Simulation summary

Task: estimate the LDA result for a sheet of HfTe2.
Answer: lowest q = 0 optical phonon frequency ν_opt (minus sign if imaginary) 103.0 cm-1

Q: What does revPBE give for Li2CdSn in Fm-3m?
A: The lowest q = 0 optical phonon frequency ν_opt (minus sign if imaginary) is 72.98 cm-1.

Task: estimate the SevenNet-l3i5 (machine-learned potential) result for trigonal ordered Na0.5Li0.5S in P3m1.
Answer: lowest q = 0 optical phonon frequency ν_opt (minus sign if imaginary) -48.57 cm-1

Task: estimate the GGA-PBE result for MgZnO2 in P3m1 (+1% biaxial strain in the (0001) plane).
Answer: lowest q = 0 optical phonon frequency ν_opt (minus sign if imaginary) 135.4 cm-1, average high-frequency dielectric constant 3.793 and static refractive index n(0) averaged over directions 1.948

Q: What does GFN1-xTB (tight binding) give for SnSi11 in P-4m2 (+3% biaxial strain in the (001) plane, other dimensions held)?
A: The lowest q = 0 optical phonon frequency ν_opt (minus sign if imaginary) is 57.70 cm-1.

Task: estimate the PET-OMat-S (machine-learned potential) result for trigonal Sn2Fe6Ti3C in P-3m1.
Answer: lowest q = 0 optical phonon frequency ν_opt (minus sign if imaginary) -292.9 cm-1

Task: estimate the GGA-PBEsol result for tetragonal InPS4 in I-4 (-0.75% biaxial strain in the (100) plane).
Answer: lowest q = 0 optical phonon frequency ν_opt (minus sign if imaginary) 79.79 cm-1, average high-frequency dielectric constant 6.069 and static refractive index n(0) averaged over directions 2.464
Measurements on unstrained InPS4 (I-4) find a refractive index of 2.475 (at 546 nm, along c).

Task: estimate the PET-MAD-S 1.6 (machine-learned potential) result for tetragonal BiMgCaF in P4/nmm.
Answer: lowest q = 0 optical phonon frequency ν_opt (minus sign if imaginary) 68.78 cm-1

Q: What does PET-OMat-S (machine-learned potential) give for orthorhombic Hf2LaKO6 in Pmm2?
A: The lowest q = 0 optical phonon frequency ν_opt (minus sign if imaginary) is 39.65 cm-1.

Task: estimate the GFN1-xTB (tight binding) result for trigonal ordered Sn0.375Si0.125Ge0.5 in P3m1 (-1.5% biaxial strain in the (11-20) plane).
Answer: lowest q = 0 optical phonon frequency ν_opt (minus sign if imaginary) 16.06 cm-1

Q: What does GGA-PBEsol give for AgAuTe in Cmcm?
A: The lowest q = 0 optical phonon frequency ν_opt (minus sign if imaginary) is 24.84 cm-1.

Q: What does GGA-PBEsol give for rhombohedral caesium germanium iodide (-0.5% biaxial strain in the (11-20) plane)?
A: The lowest q = 0 optical phonon frequency ν_opt (minus sign if imaginary) is 24.16 cm-1.

Q: What does PET-OMat-S (machine-learned potential) give for orthorhombic NiVRbO6 in Imma?
A: The lowest q = 0 optical phonon frequency ν_opt (minus sign if imaginary) is -237.3 cm-1.

Task: estimate the PET-OMAD-S (machine-learned potential) result for tetragonal ordered Mo0.5W0.5Se3 in P4mm (remark: doubtful: it relaxed to a cell whose proportions differ from the given one's by over 8%).
Answer: lowest q = 0 optical phonon frequency ν_opt (minus sign if imaginary) -65.12 cm-1

Q: What does r²SCAN give for CdPdAl2 in Fm-3m?
A: The lowest q = 0 optical phonon frequency ν_opt (minus sign if imaginary) is 62.89 cm-1.

Task: estimate the GGA-PBE result for hcp Mg in P63/mmc (-2.4% biaxial strain in the (11-20) plane).
Answer: lowest q = 0 optical phonon frequency ν_opt (minus sign if imaginary) 114.0 cm-1

Q: What does r²SCAN+rVV10 give for 1T-tin(IV) selenide?
A: The lowest q = 0 optical phonon frequency ν_opt (minus sign if imaginary) is 122.2 cm-1.

Task: estimate the LDA result for tetragonal Zr2CN in P4/mmm.
Answer: lowest q = 0 optical phonon frequency ν_opt (minus sign if imaginary) 219.3 cm-1

Task: estimate the PET-OMat-S (machine-learned potential) result for Nb4C3Hf in P63/mmc.
Answer: lowest q = 0 optical phonon frequency ν_opt (minus sign if imaginary) 23.33 cm-1

Q: What does PET-MAD-S 1.6 (machine-learned potential) give for monoclinic NbAlSr4O8 in C2/m?
A: The lowest q = 0 optical phonon frequency ν_opt (minus sign if imaginary) is 104.9 cm-1.

Q: What does GGA-PBE give for tetragonal ordered Cd0.5Zn0.5S in P-4m2 (-1.5% uniaxial strain along [100])?
A: The lowest q = 0 optical phonon frequency ν_opt (minus sign if imaginary) is 61.67 cm-1.

Task: estimate the PET-OMat-S (machine-learned potential) result for hexagonal ReBaO3 in P6_3/mmc.
Answer: lowest q = 0 optical phonon frequency ν_opt (minus sign if imaginary) -172.2 cm-1

Task: estimate the MACE-MPA-0 (machine-learned potential) result for rhombohedral Na7AgO4 in R-3m.
Answer: lowest q = 0 optical phonon frequency ν_opt (minus sign if imaginary) -104.1 cm-1

Q: What does PET-OMAD-S (machine-learned potential) give for alpha-Ti in P63/mmc (+2.25% uniaxial strain along [0001], other dimensions held)?
A: The lowest q = 0 optical phonon frequency ν_opt (minus sign if imaginary) is 125.6 cm-1.

Task: estimate the GFN1-xTB (tight binding) result for rhombohedral ordered Si3.5Ge0.5C3 in R3m.
Answer: lowest q = 0 optical phonon frequency ν_opt (minus sign if imaginary) 39.87 cm-1

Task: estimate the GGA-PBE result for GaInN2 in P3m1.
Answer: lowest q = 0 optical phonon frequency ν_opt (minus sign if imaginary) 105.5 cm-1

Task: estimate the PET-MAD-S 1.6 (machine-learned potential) result for monoclinic ordered Si0.5Ge0.25Sn0.25 in Pm.
Answer: lowest q = 0 optical phonon frequency ν_opt (minus sign if imaginary) 44.70 cm-1

Task: estimate the GGA-PBEsol result for hexagonal Sr2KAsCl2 in P-6m2.
Answer: lowest q = 0 optical phonon frequency ν_opt (minus sign if imaginary) 44.55 cm-1

Q: What does SevenNet-0 (machine-learned potential) give for hexagonal LaH2F in P6/mmm (-0.8% uniaxial strain along [11-20])?
A: The lowest q = 0 optical phonon frequency ν_opt (minus sign if imaginary) is 41.23 cm-1.

Task: estimate the MACE-MPA-0 (machine-learned potential) result for SrMgNb2O6 in P4/mmm.
Answer: lowest q = 0 optical phonon frequency ν_opt (minus sign if imaginary) -195.4 cm-1

Task: estimate the MACE-MPA-0 (machine-learned potential) result for hexagonal Zn2CaBaGe2 in P-6m2.
Answer: lowest q = 0 optical phonon frequency ν_opt (minus sign if imaginary) 63.48 cm-1

Task: estimate the LDA result for tetragonal GeSc2Te4 in I-4m2.
Answer: lowest q = 0 optical phonon frequency ν_opt (minus sign if imaginary) -29.07 cm-1